DFT results

alpha-alumina, substitutional gallium impurity at the aluminum site (Ga_{Al}), defect charge of 0 by r²SCAN -> Bader charge of O (mean over 3 atoms 1.9 Å from the defect's centre) -1.57 e, Bader charge of O (mean over 3 atoms 2.1 Å from the defect's centre) -1.61 e, Bader charge of Al (one atom 2.7 Å from the defect's centre) 2.52 e, Bader charge of Al (mean over 3 atoms 2.8 Å from the defect's centre) 2.52 e, Bader charge of O (mean over 3 atoms 3.2 Å from the defect's centre) -1.68 e, Bader charge of Al (mean over 2 atoms 3.2 Å from the defect's centre) 2.52 e